With DFT-r2SCAN, we obtain for a Cr interstitial in zinc-blende GeSi (ordered model, q = +1, spin moment 5 μB) a distance from Cr to Si (the 4 nearest Si) of 2.51 Å, a stretching force constant between Cr and Si (the 4 nearest Si) of 4.1 eV/Å², a distance from Cr to Ge (the 6 nearest Ge) of 2.82 Å and a stretching force constant between Cr and Ge (the 6 nearest Ge) of 1.4 eV/Å².